{"compound": "LaAgSb", "space_group": "P63/mmc, no. 194", "method": "HSE06 hybrid DFT", "lowest optical phonon at the zone centre (negative if imaginary) [cm⁻¹]": 41.85}
{"compound": "MnFeCo4Ga2", "space_group": "P4/mmm, no. 123", "method": "DFT-LDA", "lowest optical phonon at the zone centre (negative if imaginary) [cm⁻¹]": 112.1}
{"compound": "Ta2Fe3Co", "space_group": "P63/mmc", "method": "MACE-MPA-0 (machine-learned potential)", "lowest optical phonon at the zone centre (negative if imaginary) [cm⁻¹]": 59.40}
{"compound": "ordered InP0.6Sb0.4", "space_group": "Imm2, no. 44", "method": "PET-MAD-S 1.6 (machine-learned potential)", "lowest optical phonon at the zone centre (negative if imaginary) [cm⁻¹]": 41.38}
{"compound": "Pb2Zn3S2Se3", "space_group": "Imm2, no. 44", "method": "PET-OMat-S (machine-learned potential)", "lowest optical phonon at the zone centre (negative if imaginary) [cm⁻¹]": -30.67}
{"compound": "MgY2HfO6", "space_group": "R-3, no. 148", "method": "SevenNet-l3i5 (machine-learned potential)", "lowest optical phonon at the zone centre (negative if imaginary) [cm⁻¹]": 113.4}
{"compound": "ScRh2CuB", "space_group": "P4/mmm", "method": "PET-OMat-S (machine-learned potential)", "lowest optical phonon at the zone centre (negative if imaginary) [cm⁻¹]": 43.29}
{"compound": "Fe3CoPdCu", "space_group": "P3m1", "method": "EAM (force field)", "lowest optical phonon at the zone centre (negative if imaginary) [cm⁻¹]": 127.5}
{"compound": "Fe2MnPdNi4", "space_group": "P4/mmm, no. 123", "method": "SevenNet-0 (machine-learned potential)", "lowest optical phonon at the zone centre (negative if imaginary) [cm⁻¹]": 94.43}
{"compound": "Pt10FeNi", "space_group": "P2/m, no. 10", "method": "PET-OMat-S (machine-learned potential)", "remark": "not the ground state", "lowest optical phonon at the zone centre (negative if imaginary) [cm⁻¹]": -34.70}
{"compound": "TiCoNiCu", "space_group": "Pmmm, no. 47", "method": "EAM (force field)", "remark": "doubtful: it relaxed to a cell whose proportions differ from the given one's by over 8%", "lowest optical phonon at the zone centre (negative if imaginary) [cm⁻¹]": 160.4}
{"compound": "Co2Ru2GeSi", "space_group": "P4mm, no. 99", "method": "DFT (PBEsol)", "lowest optical phonon at the zone centre (negative if imaginary) [cm⁻¹]": 123.9}
{"compound": "Ta4Au", "space_group": "I4/m, no. 87", "method": "EAM (force field)", "remark": "doubtful: it relaxed to a cell whose proportions differ from the given one's by over 8%", "lowest optical phonon at the zone centre (negative if imaginary) [cm⁻¹]": 88.88}
{"compound": "MgSe2", "space_group": "Pa-3, no. 205", "system": "constrained to the MgTe2 lattice", "method": "DFT (PBEsol)", "lowest optical phonon at the zone centre (negative if imaginary) [cm⁻¹]": 61.68, "mean electronic relative permittivity": 7.074, "long-wavelength refractive index (mean over directions)": 2.660, "birefringence (extraordinary less ordinary index)": 0.000}
{"compound": "Pb2Hg3SeTe4", "space_group": "Immm, no. 71", "method": "SevenNet-0 (machine-learned potential)", "lowest optical phonon at the zone centre (negative if imaginary) [cm⁻¹]": -60.31}
{"compound": "MgHg4Se2Te3", "space_group": "I-4m2, no. 119", "method": "DFT (PBEsol)", "lowest optical phonon at the zone centre (negative if imaginary) [cm⁻¹]": 18.66}
{"compound": "ordered Si0.5Sn0.5", "space_group": "P63mc, no. 186", "method": "DFT-LDA", "lowest optical phonon at the zone centre (negative if imaginary) [cm⁻¹]": 44.20}
{"compound": "Sr3Al2In4", "space_group": "C2/m, no. 12", "method": "DFT (PBEsol)", "lowest optical phonon at the zone centre (negative if imaginary) [cm⁻¹]": 38.96}
{"compound": "InAl3As2Sb2", "space_group": "P3m1, no. 156", "method": "PET-MAD-S 1.6 (machine-learned potential)", "lowest optical phonon at the zone centre (negative if imaginary) [cm⁻¹]": 37.35}
{"compound": "Cs2MgSnSe4", "space_group": "I-42m, no. 121", "method": "PET-MAD-S 1.6 (machine-learned potential)", "lowest optical phonon at the zone centre (negative if imaginary) [cm⁻¹]": 44.74}
{"compound": "NbV5", "space_group": "Cmmm, no. 65", "method": "DFT (PBEsol)", "lowest optical phonon at the zone centre (negative if imaginary) [cm⁻¹]": 138.1}
{"compound": "LiTiIrSi", "space_group": "F-43m, no. 216", "method": "MACE-MPA-0 (machine-learned potential)", "lowest optical phonon at the zone centre (negative if imaginary) [cm⁻¹]": 188.1}
{"compound": "Zr3Nb3Ir2", "space_group": "Pmm2", "method": "DFT (PBEsol)", "lowest optical phonon at the zone centre (negative if imaginary) [cm⁻¹]": 107.8}
{"compound": "KBa2O6Br", "space_group": "R-3", "method": "MACE-MPA-0 (machine-learned potential)", "remark": "doubtful", "lowest optical phonon at the zone centre (negative if imaginary) [cm⁻¹]": 29.01}
{"compound": "BaAgCuPb2", "space_group": "P4/nmm, no. 129", "method": "DFT (PBEsol)", "lowest optical phonon at the zone centre (negative if imaginary) [cm⁻¹]": 10.82}
{"compound": "In2Si2S5O", "space_group": "Cm, no. 8", "method": "DFT (PBEsol)", "lowest optical phonon at the zone centre (negative if imaginary) [cm⁻¹]": 42.65}
{"compound": "LiScNiSi", "space_group": "F-43m, no. 216", "method": "DFT-LDA", "lowest optical phonon at the zone centre (negative if imaginary) [cm⁻¹]": 223.4}
{"compound": "Sr2LaTaO6", "space_group": "R-3", "method": "SevenNet-l3i5 (machine-learned potential)", "lowest optical phonon at the zone centre (negative if imaginary) [cm⁻¹]": 67.56}
{"compound": "C6H2Cl2O4", "space_group": "P21/c, no. 14", "method": "r2SCAN+D3(BJ)", "lowest optical phonon at the zone centre (negative if imaginary) [cm⁻¹]": 65.42}
{"compound": "C4H11NO2Te", "space_group": "Pmn21, no. 31", "method": "PET-OMAD-S+D3(BJ) (machine-learned potential)", "remark": "doubtful: it relaxed to a cell whose proportions differ from the given one's by over 8%", "lowest optical phonon at the zone centre (negative if imaginary) [cm⁻¹]": 38.05}
{"compound": "Ba2SrCaS4", "space_group": "P2/m, no. 10", "method": "DFT (PBEsol)", "lowest optical phonon at the zone centre (negative if imaginary) [cm⁻¹]": 68.92}
{"compound": "PdSnF6", "space_group": "R-3m, no. 166", "method": "N12", "lowest optical phonon at the zone centre (negative if imaginary) [cm⁻¹]": -85.20}